When D022 Al3Nb in I4/mmm is calculated with PET-MAD-S 1.6 (machine-learned potential), the formation energy is -0.47 eV per atom.